compound & symmetry & case & theory & remark & result \\
\hline
Ba6SnO8 & Fm-3m & +3% biaxial strain in the (001) plane, other dimensions held & DFT (PBEsol) & - & average in-plane stress (σxx + σyy)/2 (tensile > 0) 4.672 GPa \\
cubic Xe & Im-3m, cubic & at p = 4 GPa & r2SCAN+rVV10 & - & volume 42.0 Å³/atom \\
cubic MnRhCoGe & F-43m, cubic & - & DFT (PBEsol) & - & compression modulus 219 GPa \\
rhombohedral HgMg3S2Te2 & R3m, rhombohedral & - & r2SCANh & - & calculated energy gap 1.18 eV \\
LiSr2AgO4 & P4/mmm & - & r2SCAN meta-GGA & - & calculated energy gap 1.03 eV \\
hexagonal MoP & P63/mmc, hexagonal & (0001)-plane biaxial strain: -1% & PET-OMat-S (machine-learned potential) & - & total energy per atom referenced to zero strain 2.170 meV/atom; average in-plane stress (σxx + σyy)/2 (tensile > 0) -2.318 GPa \\
Sc3CoAu2 & P4/mmm & - & MACE-MPA-0 (machine-learned potential) & - & Hill-averaged shear modulus GH 38.78 GPa; E_Hill 102.1 GPa; stiffness matrix element C11 146.1 GPa; stiffness matrix element C12 59.71 GPa; stiffness matrix element C13 74.58 GPa; stiffness matrix element C33 123.6 GPa \\
trigonal Pb3SrTa2S9 & P-3m1, trigonal & - & GW (G₀W₀@r2SCAN) & - & calculated energy gap 1.42 eV \\
tetragonal FeCo2PtN & P4/mmm, tetragonal & - & TPSS & - & mean density of states in a window of roughly ±0.2 eV centred on EF 0.632 states/eV per atom; spin polarisation in the vicinity of the Fermi level -64.88 %; largest local spin magnetic moment μ_spin 2.574 μ_B \\
GaAl2Bi3 & P3m1 & - & r2SCAN meta-GGA & - & formation energy per atom -0.01 eV atom⁻¹ \\
trigonal InGaN2 & P-3m1, trigonal & - & r2SCAN meta-GGA & - & electron band mass 0.24 m₀ \\
orthorhombic Nb2MoO8 & Cmm2, orthorhombic & - & r2SCAN meta-GGA & - & electron band mass 1.53 m₀ \\
rhombohedral Sn3WSe8 & R-3m, rhombohedral & - & r2SCAN+rVV10 & - & ρ_calc 6.245 g/cc; average distance from each atom to its closest neighbor 2.622 Å; a 7.645 Å; c-axis lattice parameter 18.46 Å; ⟨d⟩ from the Sn site to its 6 NNs 2.735 Å \\
tetragonal ScRhIn5 & P4/mmm, tetragonal & -0.5% [100] uniaxial strain & PBEsol+DMFT & - & maximum dynamically screened moment of a d shell in the paramagnetic state 0.013 μ_B; highest instantaneous on-site magnetic moment of the d electrons 1.113 μ_B; quasiparticle mass renormalisation 1.019 \\
orthorhombic Hf2Zr2CrN5 & Immm, orthorhombic & AFM, alternating (110) planes & DFT (PBEsol) & - & net magnetic moment μ 0.00 μB/atom \\
LaGeNbO6 & P-31c & - & r2SCAN meta-GGA & doubtful & orientationally averaged effective hole mass (harmonic average) 1.934 m₀ \\
tetragonal NbCo3Al2 & P4/mmm, tetragonal & - & SevenNet-0 (machine-learned potential) & - & stiffness matrix element C44 58.99 GPa; Poisson's ratio (Hill) 0.404; longitudinal wave speed cL in a polycrystal 5.960 km s⁻¹; transverse wave speed cT in a polycrystalline solid 2.393 km s⁻¹; Debye temperature from elastic constants 346.1 K \\
tetragonal MgHf3N4 & I4/mmm, tetragonal & +1.5% [001] uniaxial strain & mBEEF & - & volume 11.1 Å³/atom \\
trigonal TaNb7N4 & P3m1, trigonal & - & HSE06 hybrid DFT & - & volume 13.4 Å³/atom \\
VCuCd2 & P4/mmm & - & N12 & not the ground state & volume 16.8 Å³/atom \\
tetragonal WCo3Al2 & P4/mmm, tetragonal & - & EAM (force field) & doubtful: it relaxed to a cell whose proportions differ from the given one's by over 8%; without LO-TO splitting & highest phonon wavenumber at q = 0 (without LO–TO splitting) 291 cm^-1 \\
cubic GeH4 & I-43m, cubic & - & rev-vdW-DF2 & - & formation energy per atom 0.12 eV atom⁻¹ \\
VO2(R) & - & under +1.5% shear between [001] and [100] & BEEF-vdW & - & net magnetic moment μ 0.33 μB/atom \\
triclinic C6H16O14 & P-1, triclinic & - & HSE06+D3 & - & a 6.103 Å; lattice parameter b 6.915 Å; c-axis lattice parameter 7.209 Å; ρ_calc 2.003 g/cc; average distance from each atom to its closest neighbor 1.049 Å; min. H–1NN distance 0.971 Å \\
orthorhombic Zn2GaMg & Pmma, orthorhombic & - & HSE12s+SOC & - & calculated energy gap 0.00 eV \\
Ni3C & P6322 & - & DFT (PBEsol) & - & mean density of states in a window of roughly ±0.2 eV centred on EF 0.646 states/eV per atom \\
tetragonal HfRh & P4/mmm, tetragonal & with the lattice vectors of TaRh & optB88-vdW & - & mean density of states in a window of roughly ±0.2 eV centred on EF 0.889 states/eV per atom; average band velocity magnitude at EF 5.856 10⁵ m/s \\
orthorhombic BaCaAl4Se4Te4 & C222, orthorhombic & +1.5% [010] uniaxial strain & r2SCAN meta-GGA & - & total energy per atom referenced to zero strain 0.735 meV/atom; applied uniaxial stress (σ > 0 for tension) 0.520 GPa \\
VPd4Au3 & Fmmm & -2% biaxial strain in the (001) plane & DFT (PBEsol) & - & mean density of states in a window of roughly ±0.4 eV centred on EF 0.779 states/eV per atom; largest local spin magnetic moment μ_spin 1.288 μ_B; average in-plane stress (σxx + σyy)/2 (tensile > 0) -4.119 GPa \\
rhombohedral Cd5Hg2Te7 & R3m, rhombohedral & - & Stillinger-Weber (force field) & - & frequency of the lowest Γ-point optical mode (negative values denote imaginary frequencies) 19.27 cm^-1 \\
monoclinic Pt8SbP2 & C2/m, monoclinic & - & optPBE-vdW & - & mean density of states in a window of roughly ±0.4 eV centred on EF 0.463 states/eV per atom \\
monoclinic Hf2TiSe6 & C2/m, monoclinic & - & rev-vdW-DF2 & - & calculated energy gap 0.00 eV \\